{"compound": "Ga9 In2 Mg1", "space_group": "P4/mmm", "method": "r2SCAN", "CIELAB lightness": 95, "color coordinate a*": 0.00, "CIE 1976 b* coordinate": -1, "CIE 1976 a,b chroma": 1}
{"compound": "Pd1 Pt6 Ta2", "space_group": "C2/m", "method": "r2SCAN", "optical absorption per unit volume of a small spherical particle in water between 400 and 700 nm [μm²/μm³]": 9.6, "optical absorption per unit volume of a small spherical particle in water between 700 and 1350 nm [μm²/μm³]": 3.2}